Computed values

Formula & Symmetry & System & Theory & Remark & Result \\
\hline
LiRh2Al & Fm-3m & - & PET-OMat-S (machine-learned potential) & - & lowest optical-branch frequency at the BZ center (negative for an imaginary mode) 164.4 1/cm \\
Y2In2BN5 & R-3m & - & r2SCAN+rVV10 & - & CBM effective mass 0.17 m0 \\
In3AlN3Sb & Pmm2 & - & DFT-r2SCAN & - & mass density 6.176 g/cm3; average nearest-neighbor distance ⟨dNN⟩ 2.140 Å; a-axis lattice constant 3.677 Å; cell parameter along the b axis 7.262 Å; length of lattice vector c 5.389 Å; avg. NN distance at the N site (4 neighbors) 2.178 Å \\
ordered Ga0.2Al0.8Sb & Imm2 & - & DFT-PBEsol & - & V/N 29 A^3/atom \\
Ru3Cu2Ag & P3m1 & - & DFT-PBEsol & - & Drude ħω_p (c-axis component) 3.879 eV; direction-averaged ρλ 6.940 10⁻¹⁶ Ω m²; ρλ perpendicular to the c-axis 5.501 10⁻¹⁶ Ω m²; ρ × λ parallel to the c axis 14.56 10⁻¹⁶ Ω m²; polycrystalline Poisson's ratio ν (Hill average) 0.323; vL (polycrystal) 5.517 km/s \\
HfMo5 & P4/mmm & - & DFT-PBEsol & - & lowest optical-branch frequency at the BZ center (negative for an imaginary mode) 84.40 1/cm \\
CsCl-type VRu & - & +3% biaxial strain in the (110) plane, other dimensions held & DFT-r2SCAN & - & average nearest-neighbor distance ⟨dNN⟩ 2.612 Å; smallest first-neighbour distance of vanadium 2.612 Å; longest V–neighbour distance in the first coordination sphere 2.664 Å \\
CaMgZn2Al & I-4m2 & - & DFT-r2SCAN & - & E_f -0.2 eV per atom \\
Cs2K2AuCl3 & P4/mmm & - & N12-SX & - & calculated electronic band gap 3.9 eV \\
NaAgTe & P6_3/mmc & - & DFT-PBEsol & doubtful: the gap is so narrow that the bands may be inverted & hole effective mass (harmonic mean over directions) 0.065 m0 \\
HfTiMoPt & P4mm & - & RPA@r2SCAN & - & E_f -0.6 eV per atom \\
MgHg2Se3 & Cmc2_1 & - & PET-OMAD-S (machine-learned potential) & - & E_f -0.5 eV per atom \\
PtSe2 & Fd-3m & - & r2SCAN0 & - & calculated Eg (direct) 2.303 eV \\
BaSrOsH6 & F-43m & - & DFT-r2SCAN & - & V/N 13 A^3/atom \\
Ba3HfZrTiO9 & P3m1 & +1% biaxial strain in the (0001) plane & M06-SX & - & calculated Eg (direct) 4.781 eV \\
Au2C & P63/mmc & - & DFT (LDA) & - & density of states N(E) averaged over approximately EF ± 0.2 eV 0.423 states/eV per atom \\
Sc3Pb2 & R-3m & - & r2SCAN+rVV10 & - & V/N 26 A^3/atom \\
SnPbSeTe & C2 & - & DFT-r2SCAN & - & E_f -0.4 eV per atom \\
PbVO2H & P4/mmm & on the lattice of BaVO2H & BLYP & - & net spin moment 0.4 μB/atom \\
molybdenum diarsenide & C2/m & at 5 GPa & DFT-r2SCAN & without LO-TO splitting & top zone-centre optical mode 322 1/cm \\
HfMo3N4 & Pm-3m & - & SOGGA & - & V/N 10 A^3/atom \\
LaHfNbO6 & P-31c & - & DFT-r2SCAN & - & a-axis lattice constant 5.393 Å; length of lattice vector c 10.23 Å; mass density 6.526 g/cm3; average nearest-neighbor distance ⟨dNN⟩ 2.055 Å; smallest first-neighbour distance of hafnium 2.077 Å; longest Hf–neighbour distance in the first coordination sphere 2.077 Å \\
Li2CdSnBr6 & R3 & -0.75% biaxial strain in the (10-10) plane & DFT-r2SCAN & - & lowest optical-branch frequency at the BZ center (negative for an imaginary mode) 51.01 1/cm \\
ordered Cd0.25Zn0.75S & Amm2 & +0.8% biaxial strain in the (001) plane & PET-MAD-S 1.6 (machine-learned potential) & - & V/N 21 A^3/atom \\
TaWSe3Te & P3m1 & +1.5% biaxial strain in the (0001) plane & r2SCAN+rVV10 & without LO-TO splitting & top zone-centre optical mode 287 1/cm \\
Au2AsPSe8 & P1 & - & r2SCAN+D3(BJ) & doubtful & CBM effective mass 0.61 m0 \\
BeCu2GeSe4 & I-42m & - & DFT-PBEsol & - & V/N 20 A^3/atom \\
MgIn2Se4 & I-42m & - & DFT-r2SCAN & without LO-TO splitting & top zone-centre optical mode 282 1/cm \\
ordered TiSi0.75Ge0.25 & Cmmm & - & DFT-HSE06 & - & E_f -0.5 eV per atom \\
MgBiS2Br & C2/m & - & DFT-PBEsol & - & V/N 23 A^3/atom \\
barium aluminum tantalate & Fm-3m & - & SevenNet-0 (machine-learned potential) & - & bulk modulus B0 155 GPa \\
Zn2SCl2 & P-3m1 & - & r2SCAN+D3(BJ) & - & V/N 19 A^3/atom \\